amorphous Ga-Zn oxide (Ga:Zn = 2:1), Zn atom (bonded to 4 O and 1 H; to 4 O without the defect; 2.11 Å from the defect) at interstitial H (charge -1; as H on metal; nearest metals Ga at 1.6 Å, Zn at 2.1 Å, Ga at 2.3 Å, Ga at 2.9 Å and Ga at 3.1 Å) by r²SCAN (remark: not checked against measurements; a learned potential made the glass; usually not the lowest form at this charge; includes a lasting rearrangement of the glass; without the cell's charged background, about 0.2 eV higher per unit of positive charge; with the core hole its sign may differ) => initial-state Zn 1s binding-energy shift (relative to its element's mean in the defect-free film) -0.05 eV, initial-state Zn 1s binding-energy shift (relative to the same atom without the defect) 0.12 eV
amorphous Ga-Zn oxide (Ga:Zn = 1:2), Zn atom (bonded to 4 O; 3.75 Å from the defect) at an O vacancy (charge 0; the missing O was bonded to 1 Ga and 3 Zn; nearest metals Zn at 1.4 Å, Zn at 1.8 Å, Zn at 1.8 Å, Ga at 3.2 Å and Zn at 3.2 Å) by r²SCAN (remark: not checked against measurements; a learned potential made the glass; includes a lasting rearrangement of the glass; with the core hole its sign may differ) => initial-state Zn 1s binding-energy shift (relative to its element's mean in the defect-free film) -0.28 eV, initial-state Zn 1s binding-energy shift (relative to the same atom without the defect) 0.26 eV
a-In–Ga–Zn–O with cation ratio In:Ga:Zn = 10:1:1, Zn atom (bonded to 4 O; 3.60 Å from the defect) at an O vacancy holding one H (charge -1; as H on metal; the missing O was bonded to 4 In; nearest metals In at 2.0 Å, In at 2.5 Å, In at 2.5 Å, Ga at 2.7 Å and In at 3.2 Å) by r²SCAN (remark: not checked against measurements; a learned potential made the glass; it may ionize in a larger cell; metals trap two of the electrons, and in HSE06 such forms are almost never as stable as charge +1; includes a lasting rearrangement of the glass; without the cell's charged background, about 0.2 eV higher per unit of positive charge; with the core hole its sign may differ) => initial-state Zn 1s binding-energy shift (relative to its element's mean in the defect-free film) 0.31 eV, initial-state Zn 1s binding-energy shift (relative to the same atom without the defect) -0.09 eV
a-In–Ga–Zn–O with cation ratio In:Ga:Zn = 4:1:1, Zn atom (neighbours O at 1.88, 2.00 and 2.06 Å; H at 1.62 Å; nearest metal In at 3.02 Å; 1.62 Å from the defect) at an O vacancy holding one H (charge -1; as H on metal; the missing O was bonded to 3 In and 1 Zn; nearest metals In at 1.9 Å, Zn at 2.2 Å, In at 2.3 Å, In at 2.5 Å and Ga at 3.2 Å) by r²SCAN (remark: not checked against measurements; a learned potential made the glass; it may ionize in a larger cell; metals trap two of the electrons, and in HSE06 such forms are almost never as stable as charge +1; without the cell's charged background, about 0.2 eV higher per unit of positive charge; with the core hole its sign may differ) => initial-state Zn 1s binding-energy shift (relative to its element's mean in the defect-free film) 0.01 eV, initial-state Zn 1s binding-energy shift (relative to the same atom without the defect) 0.32 eV
amorphous ternary oxide containing indium and zinc in a mole ratio of 1 to 1, Zn atom (neighbours O at 2.00, 2.02, 2.04 and 2.08 Å; nearest metal Zn at 2.76 Å), defect-free, melt-quenched sample 6 by r²SCAN (remark: not checked against measurements; a learned potential made the glass) => initial-state Zn 1s binding-energy shift (relative to its element's mean in the defect-free film) 0.40 eV
a-In–Ga–Zn–O with cation ratio In:Ga:Zn = 3:2:1, Zn atom (bonded to 4 O; 3.70 Å from the defect) at interstitial H (charge -1; as H on metal; nearest metals In at 1.8 Å, Ga at 2.5 Å, Zn at 2.7 Å, In at 3.0 Å and Ga at 3.1 Å) by r²SCAN (remark: not checked against measurements; a learned potential made the glass; usually not the lowest form at this charge; without the cell's charged background, about 0.2 eV higher per unit of positive charge; with the core hole its sign may differ) => initial-state Zn 1s binding-energy shift (relative to its element's mean in the defect-free film) -0.03 eV, initial-state Zn 1s binding-energy shift (relative to the same atom without the defect) 0.03 eV
amorphous In-Zn oxide (In:Zn = 1:3), Zn atom (bonded to 4 O; 3.83 Å from the defect) at an O vacancy (charge +2; the missing O was bonded to 2 In and 2 Zn; nearest metals In at 2.4 Å, In at 2.5 Å, Zn at 2.5 Å, Zn at 2.9 Å and Zn at 2.9 Å) by r²SCAN (remark: not checked against measurements; a learned potential made the glass; without the cell's charged background, about 0.2 eV higher per unit of positive charge; with the core hole its sign may differ) => initial-state Zn 1s binding-energy shift (relative to its element's mean in the defect-free film) -0.07 eV, initial-state Zn 1s binding-energy shift (relative to the same atom without the defect) 0.10 eV
a-In–Ga–Zn–O with cation ratio In:Ga:Zn = 2:1:2, Zn atom (neighbours O at 1.93, 1.94 and 1.97 Å; H at 1.63 Å; nearest metal Zn at 3.06 Å; 1.63 Å from the defect) at interstitial H (charge -1; as H on metal; nearest metals Zn at 1.6 Å, In at 1.9 Å, Ga at 3.4 Å, Zn at 3.5 Å and Zn at 3.5 Å) by r²SCAN (remark: not checked against measurements; a learned potential made the glass; usually not the lowest form at this charge; without the cell's charged background, about 0.2 eV higher per unit of positive charge; with the core hole its sign may differ) => initial-state Zn 1s binding-energy shift (relative to its element's mean in the defect-free film) 0.63 eV, initial-state Zn 1s binding-energy shift (relative to the same atom without the defect) 0.59 eV
amorphous ternary oxide containing indium and zinc in a mole ratio of 1 to 5, Zn atom (bonded to 4 O; 3.45 Å from the defect) at an O vacancy holding two H (charge +2; as one H on metal and a hydroxyl; the missing O was bonded to 2 In and 2 Zn; nearest metals Zn at 1.9 Å, Zn at 1.9 Å, In at 2.6 Å, In at 2.9 Å and Zn at 3.3 Å) by r²SCAN (remark: not checked against measurements; a learned potential made the glass; without the cell's charged background, about 0.2 eV higher per unit of positive charge; with the core hole its sign may differ) => initial-state Zn 1s binding-energy shift (relative to its element's mean in the defect-free film) -0.11 eV, initial-state Zn 1s binding-energy shift (relative to the same atom without the defect) 0.00 eV
amorphous In-Ga-Zn oxide (In:Ga:Zn = 5:1:6), Zn atom (bonded to 4 O; 3.48 Å from the defect) at interstitial H (charge -1; as a hydroxyl; nearest metals In at 2.7 Å, Zn at 2.7 Å, Ga at 2.8 Å, Zn at 2.8 Å and Zn at 3.3 Å) by r²SCAN (remark: not checked against measurements; a learned potential made the glass; it may ionize in a larger cell; metals trap two of the electrons, and in HSE06 such forms are almost never as stable as charge +1; without the cell's charged background, about 0.2 eV higher per unit of positive charge; with the core hole its sign may differ) => initial-state Zn 1s binding-energy shift (relative to its element's mean in the defect-free film) -0.12 eV, initial-state Zn 1s binding-energy shift (relative to the same atom without the defect) 0.16 eV
a-InGaZnO₄ cooled at a rate of 3 × 10¹² K/s, Zn atom (bonded to 4 O; to 5 O without the defect; 2.21 Å from the defect) at an O vacancy holding two H (charge 0; as two H on metals; the missing O was bonded to 2 In and 2 Zn; nearest metals In at 2.0 Å, Zn at 2.0 Å, Zn at 2.2 Å, In at 2.7 Å and Ga at 3.3 Å) by r²SCAN (remark: not checked against measurements; a learned potential made the glass; with the core hole its sign may differ) => initial-state Zn 1s binding-energy shift (relative to its element's mean in the defect-free film) 0.07 eV, initial-state Zn 1s binding-energy shift (relative to the same atom without the defect) 0.51 eV
amorphous In-Ga-Zn oxide (In:Ga:Zn = 1:3:2), Zn atom (bonded to 4 O; 3.92 Å from the defect) (the higher in shift of 2 such) at an O vacancy holding one H (charge +1; as H on metal; the missing O was bonded to 1 Ga and 3 Zn; nearest metals Zn at 1.9 Å, Zn at 1.9 Å, Ga at 2.4 Å, Zn at 3.0 Å and Ga at 3.4 Å) by r²SCAN (remark: not checked against measurements; a learned potential made the glass; without the cell's charged background, about 0.2 eV higher per unit of positive charge; with the core hole its sign may differ) => initial-state Zn 1s binding-energy shift (relative to its element's mean in the defect-free film) -0.15 eV, initial-state Zn 1s binding-energy shift (relative to the same atom without the defect) -0.03 eV
a-In–Ga–Zn–O with cation ratio In:Ga:Zn = 2:1:1, Zn atom (neighbours O at 1.94, 1.97, 2.01 and 2.17 Å; H at 1.85 Å; nearest metal Zn at 2.91 Å; 1.85 Å from the defect) at an O vacancy with one H 2.6 Å away (charge -1; as H on metal; the missing O was bonded to 1 In, 1 Ga and 2 Zn; the metals nearest to the vacant site are Ga at 1.6 Å, In at 1.7 Å, Zn at 2.2 Å, Zn at 2.3 Å and Zn at 3.6 Å) by r²SCAN (remark: not checked against measurements; a learned potential made the glass; metals trap two of the electrons, and in HSE06 such forms are almost never as stable as charge +1; without the cell's charged background, about 0.2 eV higher per unit of positive charge; with the core hole its sign may differ) => initial-state Zn 1s binding-energy shift (relative to its element's mean in the defect-free film) 0.11 eV, initial-state Zn 1s binding-energy shift (relative to the same atom without the defect) 0.40 eV
a-In–Ga–Zn–O with cation ratio In:Ga:Zn = 1:3:6, Zn atom (bonded to 4 O; 3.30 Å from the defect) at an O vacancy (charge +2; the missing O was bonded to 1 Ga and 3 Zn; nearest metals Zn at 1.7 Å, Ga at 2.3 Å, Ga at 2.6 Å, Zn at 2.8 Å and Zn at 2.8 Å) by r²SCAN (remark: not checked against measurements; a learned potential made the glass; includes a lasting rearrangement of the glass; without the cell's charged background, about 0.2 eV higher per unit of positive charge; with the core hole its sign may differ) => initial-state Zn 1s binding-energy shift (relative to its element's mean in the defect-free film) -0.10 eV, initial-state Zn 1s binding-energy shift (relative to the same atom without the defect) 0.16 eV
a-In–Ga–Zn–O with cation ratio In:Ga:Zn = 2:1:3, Zn atom (bonded to 4 O; 3.24 Å from the defect) at interstitial H (charge -1; as a hydroxyl; nearest metals Ga at 2.3 Å, Zn at 2.6 Å, Ga at 2.6 Å, In at 2.8 Å and In at 2.8 Å) by r²SCAN (remark: not checked against measurements; a learned potential made the glass; metals trap two of the electrons, and in HSE06 such forms are almost never as stable as charge +1; includes a lasting rearrangement of the glass; without the cell's charged background, about 0.2 eV higher per unit of positive charge; with the core hole its sign may differ) => initial-state Zn 1s binding-energy shift (relative to its element's mean in the defect-free film) -0.09 eV, initial-state Zn 1s binding-energy shift (relative to the same atom without the defect) 0.07 eV
amorphous ternary oxide containing gallium and zinc in a mole ratio of 1 to 1, Zn atom (bonded to 4 O and 1 H; to 4 O without the defect; 2.19 Å from the defect) at interstitial H (charge -1; as H on metal; nearest metals Ga at 1.6 Å, Zn at 2.2 Å, Ga at 2.5 Å, Zn at 2.9 Å and Zn at 3.0 Å) by r²SCAN (remark: not checked against measurements; a learned potential made the glass; usually not the lowest form at this charge; without the cell's charged background, about 0.2 eV higher per unit of positive charge; with the core hole its sign may differ) => initial-state Zn 1s binding-energy shift (relative to its element's mean in the defect-free film) -0.30 eV, initial-state Zn 1s binding-energy shift (relative to the same atom without the defect) -0.14 eV
amorphous In-Zn oxide (In:Zn = 1:2), Zn atom (bonded to 4 O; to 5 O without the defect; 3.58 Å from the defect) at an O vacancy holding two H (charge 0; as two H on metals; the missing O was bonded to 2 In and 1 Zn; nearest metals Zn at 1.8 Å, In at 1.9 Å, In at 2.4 Å, In at 3.1 Å and Zn at 3.6 Å) by r²SCAN (remark: not checked against measurements; a learned potential made the glass; with the core hole its sign may differ) => initial-state Zn 1s binding-energy shift (relative to its element's mean in the defect-free film) 0.03 eV, initial-state Zn 1s binding-energy shift (relative to the same atom without the defect) 0.14 eV
amorphous ternary oxide containing indium and zinc in a mole ratio of 2 to 1, Zn atom (bonded to 4 O; to 5 O without the defect; 1.85 Å from the defect) at an O vacancy (charge +2; the missing O was bonded to 1 In and 3 Zn; nearest metals Zn at 1.8 Å, Zn at 2.0 Å, In at 2.7 Å, Zn at 2.7 Å and In at 3.3 Å) by r²SCAN (remark: not checked against measurements; a learned potential made the glass; without the cell's charged background, about 0.2 eV higher per unit of positive charge; with the core hole its sign may differ) => initial-state Zn 1s binding-energy shift (relative to its element's mean in the defect-free film) 0.44 eV, initial-state Zn 1s binding-energy shift (relative to the same atom without the defect) 0.14 eV
amorphous ternary oxide containing gallium and zinc in a mole ratio of 1 to 5, Zn atom (bonded to 3 O and 1 H; to 4 O without the defect; 1.59 Å from the defect) at an O vacancy holding two H (charge 0; as two H on metals; the missing O was bonded to 4 Zn; nearest metals Zn at 1.6 Å, Zn at 2.1 Å, Zn at 2.1 Å, Zn at 2.7 Å and Zn at 3.5 Å) by r²SCAN (remark: not checked against measurements; a learned potential made the glass; includes a lasting rearrangement of the glass; with the core hole its sign may differ) => initial-state Zn 1s binding-energy shift (relative to its element's mean in the defect-free film) 0.70 eV, initial-state Zn 1s binding-energy shift (relative to the same atom without the defect) 0.56 eV
a-In–Ga–Zn–O with cation ratio In:Ga:Zn = 1:1:4, Zn atom (with a share of the trapped electrons; neighbours O at 1.97, 2.09 and 2.11 Å; nearest metal Zn at 2.42 Å; 1.53 Å from the defect) at an O vacancy with one H 4.2 Å away (charge -1; as H on metal; the missing O was bonded to 4 Zn; the metals nearest to the vacant site are Zn at 1.5 Å, Zn at 1.7 Å, In at 2.1 Å, Zn at 2.7 Å and Zn at 3.3 Å) by r²SCAN (remark: not checked against measurements; a learned potential made the glass; it may ionize in a larger cell; metals trap two of the electrons, and in HSE06 such forms are almost never as stable as charge +1; without the cell's charged background, about 0.2 eV higher per unit of positive charge; with the core hole its sign may differ) => initial-state Zn 1s binding-energy shift (relative to its element's mean in the defect-free film) 0.44 eV, initial-state Zn 1s binding-energy shift (relative to the same atom without the defect) 0.24 eV
a-In–Ga–Zn–O with cation ratio In:Ga:Zn = 1:1:2, Zn atom (with a share of the trapped electrons; neighbours O at 2.03, 2.04 and 2.04 Å; nearest metal In at 2.77 Å; 2.45 Å from the defect) at interstitial H (charge -1; as a hydroxyl; nearest metals Zn at 2.4 Å, Zn at 2.4 Å, Zn at 2.5 Å, Zn at 2.8 Å and In at 2.9 Å) by r²SCAN (remark: not checked against measurements; a learned potential made the glass; it may ionize in a larger cell; metals trap two of the electrons, and in HSE06 such forms are almost never as stable as charge +1; includes a lasting rearrangement of the glass; without the cell's charged background, about 0.2 eV higher per unit of positive charge; with the core hole its sign may differ) => initial-state Zn 1s binding-energy shift (relative to its element's mean in the defect-free film) 0.63 eV, initial-state Zn 1s binding-energy shift (relative to the same atom without the defect) 0.78 eV
amorphous In-Ga-Zn oxide (In:Ga:Zn = 1:2:1), Zn atom (bonded to 4 O; 3.43 Å from the defect) at interstitial H (charge +1; as a hydroxyl; nearest metals Zn at 2.3 Å, In at 2.4 Å, Ga at 2.6 Å, In at 2.6 Å and Ga at 2.8 Å) by r²SCAN (remark: not checked against measurements; a learned potential made the glass; without the cell's charged background, about 0.2 eV higher per unit of positive charge; with the core hole its sign may differ) => initial-state Zn 1s binding-energy shift (relative to its element's mean in the defect-free film) 0.24 eV, initial-state Zn 1s binding-energy shift (relative to the same atom without the defect) 0.02 eV
amorphous ternary oxide containing gallium and zinc in a mole ratio of 5 to 1, Zn atom (bonded to 5 O; to 6 O without the defect; 2.72 Å from the defect) at interstitial H (charge -1; as a hydroxyl; nearest metals Ga at 2.4 Å, Ga at 2.6 Å, Zn at 2.7 Å, Ga at 3.0 Å and Ga at 3.2 Å) by r²SCAN (remark: not checked against measurements; a learned potential made the glass; metals trap two of the electrons; includes a lasting rearrangement of the glass; without the cell's charged background, about 0.2 eV higher per unit of positive charge; with the core hole its sign may differ) => initial-state Zn 1s binding-energy shift (relative to its element's mean in the defect-free film) 0.11 eV, initial-state Zn 1s binding-energy shift (relative to the same atom without the defect) 0.11 eV
a-In–Ga–Zn–O with cation ratio In:Ga:Zn = 1:4:1, Zn atom (bonded to 4 O; 3.58 Å from the defect) at an O vacancy holding one H (charge +1; as H on metal; the missing O was bonded to 1 In, 1 Ga and 1 Zn; nearest metals Ga at 1.9 Å, In at 2.1 Å, Zn at 2.2 Å, Ga at 3.5 Å and Zn at 3.6 Å) by r²SCAN (remark: not checked against measurements; a learned potential made the glass; without the cell's charged background, about 0.2 eV higher per unit of positive charge; with the core hole its sign may differ) => initial-state Zn 1s binding-energy shift (relative to its element's mean in the defect-free film) 0.12 eV, initial-state Zn 1s binding-energy shift (relative to the same atom without the defect) 0.04 eV